Compound, System, Method, Remark, "Si 2p3/2 binding energy (referenced to the vacuum level of the adsorbate-free surface, calibrated to one measured line) [eV]", Si 2p3/2 chemical shift referenced to the substrate's own Si 2p3/2 line [eV]
Si(100)-(2×1):Cl with Cl–Si–Si–Cl dimers, "surface Si atom (bonded to 3 Si, and to C of the adsorbate; 1.9 Å below the adsorbate-free surface's top heavy atom) beside reacted C2H2 (turned into C2H2Cl (with Cl from the slab, on Si)), coverage = 0.85/nm2", PBEsol ΔSCF on r2SCAN+rVV10 geometries, other products may be lower, 105.17, 0.16